HSE06 on r2SCAN geometries predicts that an O atom (neighbours Ga at 1.86 Å (which has 3 O), Ga at 1.87 Å (4 O), Ga at 2.06 Å (5 O); 2.69 Å from the defect) at an O vacancy holding one H (charge 0; as H on metal; the missing O was bonded to 2 Ga and 1 Zn; nearest metals Ga at 1.6 Å, Ga at 1.8 Å, Zn at 2.1 Å, Ga at 3.2 Å and Ga at 3.3 Å) in amorphous oxide of Ga and Zn in the atomic ratio 2:1 (remark: not checked against measurements; a learned potential made the glass; this form is never the stable one in HSE06) has an A_iso(¹⁷O) of -48.8 MHz, a ¹⁷O hyperfine coupling Axx (smallest-magnitude principal value) of -35.0 MHz, a ¹⁷O hyperfine principal value (intermediate in magnitude) of -35.7 MHz and a largest-magnitude principal component of the oxygen-17 hyperfine interaction of -75.6 MHz. r2SCAN meta-GGA predicts that an O atom (neighbours Ga at 1.95 Å (which has 5 O), Zn at 1.99 Å (3 O), Zn at 2.10 Å (6 O), Zn at 2.25 Å (5 O); 3.06 Å from the defect) at an O vacancy holding one H (charge 0; as H on metal; the missing O was bonded to 2 In and 2 Zn; nearest metals Zn at 1.9 Å, In at 2.1 Å, In at 2.3 Å, Zn at 2.4 Å and Ga at 2.7 Å) in a-In–Ga–Zn–O with cation ratio In:Ga:Zn = 2:1:2 (remark: not checked against measurements; a learned potential made the glass; it may ionize in a larger cell; this form is never the stable one in HSE06) has an A_iso(¹⁷O) of -76.0 MHz, a ¹⁷O hyperfine coupling Axx (smallest-magnitude principal value) of -60.0 MHz, a ¹⁷O hyperfine principal value (intermediate in magnitude) of -60.0 MHz and a largest-magnitude principal component of the oxygen-17 hyperfine interaction of -108 MHz. r2SCAN meta-GGA predicts that an O atom (neighbours Zn at 1.93 Å (which has 4 O), Zn at 1.93 Å (4 O), Ga at 1.97 Å (5 O), In at 2.34 Å (6 O); 2.74 Å from the defect) at interstitial H (charge 0; as H on metal; nearest metals Zn at 1.8 Å, Zn at 2.3 Å, In at 3.2 Å, Ga at 3.2 Å and In at 3.3 Å) in amorphous InGaZnO4 (remark: a learned potential made the glass; the structure isn't a minimum in HSE06; this form is never the stable one in HSE06) has an A_iso(¹⁷O) of -14.3 MHz, a ¹⁷O hyperfine coupling Axx (smallest-magnitude principal value) of -5.7 MHz, a ¹⁷O hyperfine principal value (intermediate in magnitude) of -5.8 MHz and a largest-magnitude principal component of the oxygen-17 hyperfine interaction of -31.4 MHz. LAK on r2SCAN geometries predicts that an O atom (neighbours Ga at 1.84 Å (which has 4 O), Ga at 1.87 Å (3 O), Ga at 1.93 Å (5 O); 2.26 Å from the defect) at an O vacancy (charge +1; the missing O was bonded to 1 Ga and 3 Zn; nearest metals Zn at 1.4 Å, Ga at 1.6 Å, Ga at 3.2 Å, Zn at 3.2 Å and Ga at 3.6 Å) in a-In–Ga–Zn–O with cation ratio In:Ga:Zn = 1:3:2 (remark: not checked against measurements; a learned potential made the glass; this form is never the stable one in HSE06) has an A_iso(¹⁷O) of -48.4 MHz, a ¹⁷O hyperfine coupling Axx (smallest-magnitude principal value) of -36.4 MHz, a ¹⁷O hyperfine principal value (intermediate in magnitude) of -36.5 MHz and a largest-magnitude principal component of the oxygen-17 hyperfine interaction of -72.4 MHz. HSE06 on r2SCAN geometries predicts that an O atom (neighbours Zn at 1.95 Å (which has 3 O), In at 2.17 Å (6 O), In at 2.20 Å (6 O), In at 2.23 Å (6 O); 2.58 Å from the defect) at interstitial H (charge 0; as H on metal; nearest metals Zn at 1.7 Å, Zn at 1.8 Å, Zn at 3.0 Å, In at 3.6 Å and In at 3.7 Å) in a-In–Ga–Zn–O with cation ratio In:Ga:Zn = 3:1:2 (remark: a learned potential made the glass; the structure isn't a minimum in HSE06; this form is never the stable one in HSE06) has an A_iso(¹⁷O) of -15.9 MHz, a ¹⁷O hyperfine coupling Axx (smallest-magnitude principal value) of 4.4 MHz, a ¹⁷O hyperfine principal value (intermediate in magnitude) of 4.5 MHz and a largest-magnitude principal component of the oxygen-17 hyperfine interaction of -56.4 MHz. HSE06 on r2SCAN geometries gives an O atom (neighbours Ga at 1.79 Å (which has 3 O), In at 2.08 Å (6 O), In at 2.15 Å (5 O); 2.95 Å from the defect) at an O vacancy (charge +1; the missing O was bonded to 1 In and 2 Ga; nearest metals In at 1.5 Å, Ga at 1.8 Å, Ga at 3.5 Å, Ga at 3.5 Å and In at 3.5 Å) in amorphous oxide of In and Ga in the atomic ratio 1:1 (remark: not checked against measurements; a learned potential made the glass; this form is never the stable one in HSE06) an A_iso(¹⁷O) of -19.3 MHz, a ¹⁷O hyperfine coupling Axx (smallest-magnitude principal value) of -7.8 MHz, a ¹⁷O hyperfine principal value (intermediate in magnitude) of -8.2 MHz and a largest-magnitude principal component of the oxygen-17 hyperfine interaction of -41.9 MHz. HSE06 on r2SCAN geometries gives an O atom (neighbours Zn at 1.99 Å (which has 5 O), In at 2.07 Å (5 O), In at 2.10 Å (6 O); 3.23 Å from the defect) at an O vacancy (charge +1; the missing O was bonded to 1 In and 2 Ga; nearest metals Ga at 1.7 Å, In at 2.0 Å, Ga at 2.4 Å, Zn at 2.7 Å and Ga at 3.6 Å) in a-In–Ga–Zn–O with cation ratio In:Ga:Zn = 1:2:1 (remark: not checked against measurements; a learned potential made the glass; this form is never the stable one in HSE06) an A_iso(¹⁷O) of -26.4 MHz, a ¹⁷O hyperfine coupling Axx (smallest-magnitude principal value) of -17.7 MHz, a ¹⁷O hyperfine principal value (intermediate in magnitude) of -18.1 MHz and a largest-magnitude principal component of the oxygen-17 hyperfine interaction of -43.3 MHz. r2SCAN meta-GGA predicts that an O atom (neighbours Ga at 1.87 Å (which has 4 O), In at 2.10 Å (3 O), In at 2.22 Å (6 O), In at 2.56 Å (6 O); 4.02 Å from the defect) at an O vacancy holding one H (charge 0; as H on metal; the missing O was bonded to 2 In and 2 Ga; nearest metals Ga at 1.9 Å, Ga at 2.1 Å, In at 2.2 Å, In at 2.6 Å and Ga at 3.4 Å) in amorphous In-Ga oxide (In:Ga = 2:1) (remark: not checked against measurements; a learned potential made the glass; it may ionize in a larger cell; this form is never the stable one in HSE06) has an A_iso(¹⁷O) of -44.3 MHz, a ¹⁷O hyperfine coupling Axx (smallest-magnitude principal value) of -35.7 MHz, a ¹⁷O hyperfine principal value (intermediate in magnitude) of -35.8 MHz and a largest-magnitude principal component of the oxygen-17 hyperfine interaction of -61.5 MHz.